[rev-vdW-DF2] CH₃CHO(ads) on Ru(10-15): zero-point energy change on adsorption = 0.01 eV, net Bader charge on the adsorbate = -0.42 e, work function change on adsorption (one adsorbate per 1.35 nm²) = -0.27 eV, highest harmonic wavenumber of the adsorbate = 3055 cm-1